First-principles data

When YIrGa₂ (No. 63) is calculated with r2SCAN meta-GGA, the shortest Ir–Ga bond length is 2.59 angstrom and the shortest Y–Ir bond length is 2.90 angstrom. When YMgInCl₆ (No. 163) is calculated with r2SCAN+rVV10, the shortest Mg–Cl bond length is 2.51 angstrom, the shortest Y–Cl bond length is 2.64 angstrom and the shortest In–Cl bond length is 3.14 angstrom. We ran r2SCAN meta-GGA on ZrZn₅ (No. 65) and found that its first-neighbor distance r(Zn–Zn) is 2.54 angstrom and its shortest Zr–Zn bond length is 2.80 angstrom. We ran r2SCAN+rVV10 on C₁₆H₁₅NO₅ (No. 4) and found that its shortest C–H bond length is 1.08 angstrom, its shortest C–O bond length is 1.21 angstrom, its first-neighbor distance r(C–C) is 1.36 angstrom and its shortest C–N bond length is 1.37 angstrom. When YAuSi (No. 47) is calculated with r2SCAN meta-GGA, the first-neighbor distance r(Si–Si) is 2.35 angstrom, the shortest Au–Si bond length is 2.44 angstrom and the shortest Y–Au bond length is 3.06 angstrom. We ran r2SCAN meta-GGA on Ti₆TaZn₅ (No. 71) and found that its shortest Ti–Zn bond length is 2.68 angstrom and its shortest Ti–Ta bond length is 2.74 angstrom. We ran r2SCAN meta-GGA on K₂SrIn₇ (No. 63) and found that its first-neighbor distance r(In–In) is 2.94 angstrom, its shortest Sr–In bond length is 3.50 angstrom and its shortest K–In bond length is 3.52 angstrom. We ran r2SCAN meta-GGA on Ca₃W₃N₅ (No. 2) and found that its shortest W–N bond length is 1.84 angstrom and its shortest Ca–N bond length is 2.25 angstrom. When Ag₆Zn (No. 166) is calculated with r2SCAN meta-GGA, the shortest Ag–Zn bond length is 2.74 angstrom and the first-neighbor distance r(Ag–Ag) is 2.77 angstrom. We ran r2SCAN meta-GGA on Zr₂Co₃Ga (No. 194) and found that its first-neighbor distance r(Co–Co) is 2.38 angstrom, its shortest Co–Ga bond length is 2.55 angstrom and its shortest Zr–Co bond length is 2.89 angstrom. When Ni₃CoSe₈ (No. 12) is calculated with r2SCAN+rVV10, the shortest Co–Se bond length is 2.36 angstrom and the shortest Ni–Se bond length is 2.36 angstrom. When NaCoSeS (No. 160) is calculated with r2SCAN meta-GGA, the shortest Co–S bond length is 2.32 angstrom, the shortest Co–Se bond length is 2.39 angstrom and the shortest Na–S bond length is 2.83 angstrom. We ran r2SCAN meta-GGA on Au5Zn4Ge (P4/mmm) and found that its shortest Au–Zn bond length is 2.73 angstrom and its shortest Au–Ge bond length is 2.91 angstrom. When NiRh₃Pt₄ (No. 12) is calculated with r2SCAN meta-GGA, the shortest Ni–Pt bond length is 2.66 angstrom, the shortest Rh–Pt bond length is 2.68 angstrom and the first-neighbor distance r(Rh–Rh) is 2.72 angstrom. We ran r2SCAN meta-GGA on Ta₄InSiC₂ (No. 187) and found that its shortest Ta–C bond length is 2.18 angstrom, its shortest Ta–Si bond length is 2.64 angstrom and its shortest Ta–In bond length is 3.01 angstrom. When La₃HfN₄ (No. 31) is calculated with r2SCAN meta-GGA, the shortest Hf–N bond length is 2.04 angstrom and the shortest La–N bond length is 2.33 angstrom. When AgPbZnCl₅ (No. 15) is calculated with r2SCAN+rVV10, the shortest Zn–Cl bond length is 2.24 angstrom, the shortest Ag–Cl bond length is 2.49 angstrom and the shortest Pb–Cl bond length is 2.83 angstrom. We ran r2SCAN meta-GGA on Bi2HgPdO6 (R3) and found that its shortest Pd–O bond length is 1.99 angstrom, its shortest Hg–O bond length is 2.21 angstrom and its shortest Bi–O bond length is 2.30 angstrom. We ran r2SCAN meta-GGA on Fe₂Pt₃Au (No. 123) and found that its shortest Fe–Pt bond length is 2.63 angstrom and its first-neighbor distance r(Au–Au) is 2.77 angstrom. We ran r2SCAN meta-GGA on LaNdN₂ (No. 166) and found that its shortest Nd–N bond length is 2.60 angstrom and its shortest La–N bond length is 2.63 angstrom. We ran r2SCAN meta-GGA on FeNi₆Cu (No. 187) and found that its first-neighbor distance r(Ni–Ni) is 2.45 angstrom, its shortest Ni–Cu bond length is 2.48 angstrom and its shortest Fe–Ni bond length is 2.49 angstrom. We ran r2SCAN meta-GGA on Ca₃PuN₄ (No. 13) and found that its shortest Pu–N bond length is 2.13 angstrom and its shortest Ca–N bond length is 2.42 angstrom. We ran r2SCAN+rVV10 on InGaSe₃ (No. 36) and found that its shortest Ga–Se bond length is 2.37 angstrom and its shortest In–Se bond length is 2.68 angstrom. We ran r2SCAN meta-GGA on IrPdGe2 (Pmc21) and found that its shortest Ir–Ge bond length is 2.47 angstrom and its shortest Pd–Ge bond length is 2.48 angstrom.